First-principles data

With r2SCAN, we obtain for an O atom (bonded to 2 In and 1 Ga; 2.52 Å from the defect) at an O vacancy holding two H (charge 0; as two H on metals; the missing O was bonded to 2 In and 2 Ga; nearest metals Ga at 1.8 Å, In at 2.1 Å, Ga at 2.4 Å, In at 2.5 Å and In at 3.6 Å) in amorphous InGaZnO4 (cooled at 270 K/ps) (remark: such values missed their lab check; a learned potential made the glass) a ¹⁷O NMR quadrupolar coupling parameter C_Q of 4.68 MHz and an EFG asymmetry parameter η of 0.30.